CsGaF4 (#119) was studied in revPBE, where its volume equals 23.8 Å³/atom.
Within AM05, LaSiGeTaO8 (#119) (ε_biax = -0.75% in the (100) plane) (remark: doubtful) is found to have a mean electron effective mass of 2.07 m_e.
Within PET-OMAD-S (machine-learned potential), scheelite strontium tungstate (ε_biax = -3% in the (001) plane) is found to have a volume of 13.9 Å³/atom.
β-titanium was studied in spline MEAM (force field), where its energy relative to the hcp structure equals 111.1 meV/atom.
Within LDA, WMoS2Te2 (#187) is found to have a volume of 20.0 Å³/atom.
Within PBEsol, FeSi (P6/mmm) is found to have a formation energy of -0.39 eV/atom. When FeSi (P213) is measured, the formation enthalpy is -80.6 kJ/mol (298 K).
Within LDA, In2AlSb3 (#156) is found to have a volume of 31.9 Å³/atom.
Within PBE, HfSiC2 (#156) is found to have an elastic constant C13 of 97.66 GPa, an elastic constant C33 of 360.9 GPa, an elastic constant C44 of 15.67 GPa and a Poisson's ratio (Hill average) of 0.361.
Within PBE, Li2BiNbSe6 (#83) (P = 2 GPa) is found to have a density of states within about 0.2 eV of the Fermi level of 0.342 states/eV per atom.
manganese selenide (#119) was studied in PBE+U, where its net magnetic moment equals 0.00 μB/atom.
Within revPBE, tungsten mononitride (#194) is found to have a density of states within about 0.2 eV of the Fermi level of 0.396 states/eV per atom and a mean Fermi velocity of 8.026 10⁵ m/s.
W3SnSSe7 (#156) (ε_biax = -1.6% in the (0001) plane) was studied in PBE+D3(BJ), where its strain normal to the (0001) plane equals 0.591 %.